First-principles data

According to transition-state theory on HSE06-D3(BJ)//r2SCAN+rVV10 with a ωB97M-V cluster correction, the etch step (*Si)SiF3 → *SiF + SiF2(g) (SiF2 leaving; once the site has reacted with 2 HF) on Si(111) with one H bonded to every outermost Si atom (1.15 nm² slab cell) (remark: r2SCAN+rVV10 missed its lab check on barriers) has a log10 of the rate constant for crossing the barrier (in s⁻¹) at 25 °C of -25.8, a log10 of the rate constant for crossing the barrier (in s⁻¹) at 250 °C of -8.9 and a log10 of the rate constant for crossing the barrier (in s⁻¹) at 600 °C of 0.2.
According to transition-state theory on HSE06-D3(BJ)//r2SCAN+rVV10, the etch step (*O)3Si(OH) + HF(g) + HF(g) → (*O)3SiF + HF(g) + H2O(g) (HF replacing OH, with a second HF as the proton's relay) on a-SiO2 (1.4 free OH nm⁻²) (reaction site: Si, initial bonds to O: 1.62, 1.64, 1.64 and 1.66 Å, bond broken: 1.62 Å, cell area: 1.45 nm²) (remark: r2SCAN+rVV10 missed its lab check on barriers; one patch of a glass that a learned potential made; one site of one small amorphous model; other bonds change too; the surface is metastable, as it has a lower form) has a log10 of the elementary-step rate constant in s⁻¹ from the adsorbed state at T = 25 °C of 0.9, a log10 of the elementary-step rate constant in s⁻¹ from the adsorbed state at T = 250 °C of 5.3 and a log10 of the elementary-step rate constant in s⁻¹ from the adsorbed state at T = 600 °C of 7.6.